DFT results

[DFT-r2SCAN] B2 Be1 Os2 Re2 W2 [No. 60]: net magnetic moment = 0.00 μB/atom
[DFT-r2SCAN] Hf1 Li2 Mo1 O4 [No. 119]: shear modulus = 83 GPa, Young's modulus = 213 GPa
[DFT-r2SCAN] F6 Na2 Th1 [No. 71]: density = 5.05 g/cm³, energy above competing phases = 28 meV/atom, cohesive energy = 5.29 eV/atom
[DFT-PBE] Rh2GeS3 [P21]: formation energy = -0.49 eV/atom
[a learned potential, which relaxed it where DFT didn't] Na3Lu3Te2O12 [P1]: volume, as a learned potential alone relaxes it = 12.22 Å³ per atom, formation energy, as a learned potential alone relaxes it = -2.529 eV per atom, energy above rivals, as a learned potential alone relaxes it = 7 meV per atom
[HSEsol] InSnCl3 [Pna21]: calculated least direct gap = 3.32 eV, calculated band gap with spin-orbit coupling = 3.17 eV, density = 3.52 g/cm³, energy above competing phases = 73 meV/atom
[DFT-HSE06] LiAgPdI6 [C2/c]: calculated band gap = 0.53 eV
[r2SCAN+rVV10] Nd1 Te2 Tl1 [No. 166]: density = 6.95 g/cm³, energy above competing phases = -31 meV/atom; vs experiment: density 6.9 g/cm³ (α-NaFeO2 type, X-ray density)
[r2SCAN+rVV10 with independent particles and HSE06's gap, where absorption reaches 1 per μm] Cs2CuAuSe6 [C2], gap: HSE06, wavelength: 589, thickness: 500 (remark: by direct transitions alone, 0.27 eV above the indirect gap): photon energy at which absorption reaches 1 per μm = 1.62 eV
[DFT-PBE] Cr1 Ge1 Ru1 Ti1 [No. 216]: net magnetic moment = 0.49 μB/atom
[DFT-PBE] B2 Co1 Dy1 [No. 62] (remark: 4f moments left out): net magnetic moment = 0.00 μB/atom
[DFT-r2SCAN] B2 Ir1 Lu1 Ni2 [No. 65]: shear modulus = 124 GPa, Young's modulus = 315 GPa
[DFT-r2SCAN] Ba1 Cl6 Cs2 Eu1 [No. 225]: formation energy = -2.57 eV/atom
[DFT-r2SCAN] rhenium ditelluride [No. 205]: volume = 23.5 Å³/atom
[HSEsol] gallium(III) telluride [No. 9]: volume = 30.6 Å³/atom
[r2SCAN+rVV10] Cl6 Cu1 K2 Pd1 [No. 11]: energy above competing phases = 45 meV/atom